Calculated properties

Formula & Space group & System & Theory & Result \\
\hline
Dy3CuO & #63 & (1 3 0) surface & r2SCAN & surface formation energy 1.14 J m⁻² \\
rhombohedral CaSb$_{2}$Te$_{4}$ & R$\bar{3}$m, no. 166 & - & HSE06+D3 & ΔE$_{f}$ -0.59 eV/atom \\